First-principles data

DFT (r2SCAN) run on Zr₃Ni₂Si₃ (Cmcm) finished: mean interband ε″ (800–2500 nm) = 28
DFT (r2SCAN) run on Ba₂Pd₂Au (Immm) finished: second-order elastic constant C11 = 93.3 GPa, second-order elastic constant C12 = 51.7 GPa, second-order elastic constant C13 = 35.0 GPa, second-order elastic constant C22 = 79.6 GPa, second-order elastic constant C23 = 34.3 GPa, second-order elastic constant C33 = 80.1 GPa
r2SCAN+rVV10 run on Ba₃S₄Br₂ (C2/c) finished: me* = 1.10 m_e
r2SCAN + SOC run on Mo₂MnSnN (P4/mmm) finished: MCA constant = -1.95 MJ/m³, magnetocrystalline energy = -0.86 meV per magnetic atom, spin magnetisation = 0.30 T
r2SCAN+U run on CrSnSbO₆ (P4₂nm) finished: Sb-site Vzz = -4.72 ×10²¹ V/m², ηQ(Sb) = 0.59, magnitude of the Sb quadrupole coupling constant = 62.0 MHz, highest Sb NQR frequency = 17.5 MHz
DFT (r2SCAN) run on NiRhPd (I4mm) finished: absorption cross section per particle volume (C_abs/V) for a small sphere immersed in water, 400 to 700 nm = 12 μm²/μm³, absorption cross section per particle volume (C_abs/V) for a small sphere immersed in water, 700 to 1350 nm = 2.4 μm²/μm³
DFT (r2SCAN) run on Ba₅SiO₄Cl₆ (C2/c) finished: hydrostatic bulk modulus = 35.6 GPa
DFT (r2SCAN) run on K3NdV2O8 (P21/m) (remark: 4f levels left out) finished: slope of Eg versus pressure = 1.9 meV/GPa, theoretical bandgap volume deformation potential αV = -0.09 eV, theoretical volume deformation potential of the minimum direct band gap = 0.13 eV, hydrostatic bulk modulus = 47.7 GPa